DFT results

RbH2SeI (space group Pmma) by SevenNet-0 (machine-learned potential) → formation energy from the elements -0.63 eV/atom
Hf2VCN2 (space group P3m1), (11-20) surface, 6.3 Å film by PBEsol+DMFT → calculated bandgap energy 0.00 eV
LaScRhSi2 (space group No. 119) by HSE03 → density of states N(E) averaged over approximately E_F ± 0.4 eV 0.360 states/eV per atom
AlGaS2Se (space group Cm) by HSE06 → calculated bandgap energy 2.06 eV
Hg5Se3Te2(100) surface (space group No. 44), 8.9 Å film by HSE06 (remark: doubtful: the cells may differ in a second way, such as a distortion that only some of them made, so their differences needn't come from the stated change) → VBM depth below vacuum 5.63 eV
Zr3Pt5 (space group No. 123), point defect Hf_Zr (14-fold site), 1 in 12 by HSE06 → density of states N(E) averaged over approximately E_F ± 0.4 eV 0.341 states/eV per atom
LaZnHfAs3 (space group No. 11) by r²SCAN → density of states N(E) averaged over approximately E_F ± 0.4 eV 0.113 states/eV per atom
Zr2RuZn3 (space group No. 166), point defect Zr_Zn×, 24-atom cell, from the pure elements by r²SCAN → formation energy E_f 0.70 eV
ZrMoO4 (space group I41/amd), Hf substituting for Zr, 1 in 4 by HSE06 → calculated largest energy gap near the Fermi level 2.970 eV, calculated E_LUMO − E_HOMO 2.970 eV, cell spin magnetic moment 8 μ_B, largest atomic spin magnetic moment 1.454 μ_B
Sr3SiO5 (space group P4/ncc), Re substituting for Sr (6-fold site), 1 in 12 by PBEsol → substitution energy E_sub 8.38 eV
Ca2Ti3O8(110) surface (space group No. 12), 5.2 Å film by BEEF-vdW → EA 3.96 eV
IrPtNi2Al4 (space group C2/m) by HSE06 → calculated bandgap energy 0.00 eV
Ca2Ti2SnO8 (space group C2/m), (110) surface, 10.5 Å film by HSE12s → EA 2.30 eV
Mn2Fe3Al4, (10-10) film, about 14 Å thick (on the ordered crystal's own axes), with In for the outermost Al by optB88-vdW → calculated bandgap energy 0.00 eV
Cd4Zn2Se5Te (space group No. 8) by Stillinger-Weber (force field) → G_Hill 30.72 GPa, Young's modulus (Voigt–Reuss–Hill average) 78.30 GPa, polycrystalline Poisson's ratio ν (Hill average) 0.275, v_L (polycrystal) 4.179 km/s, isotropic aggregate V_S 2.329 km/s, elastic-constant Debye temperature T_D 257.5 K
Y3Fe2B2N3 (space group No. 139), point defect V_Fe×, 50-atom cell, from the pure elements by PET-OMat-S (machine-learned potential) → formation energy E_f 1.92 eV